Computed values

| Compound | Symmetry | System | Method | Remark | Result |
|---|---|---|---|---|---|
| ordered Hf₀.₅Ti₀.₅O₂ | Pnc2 | -2.4% biaxial strain in the (001) plane | GGA-PBE | - | effective mass of electrons 2.09 m_0 |
| MnTe | Cmcm | -1.2% uniaxial strain along [010] | MACE-MPA-0 (machine-learned potential) | doubtful: it relaxed to a cell whose proportions differ from the given one's by over 8% | E_strained − E_unstrained 0.488 meV per atom; uniaxial tensile stress (negative in compression) -0.546 GPa |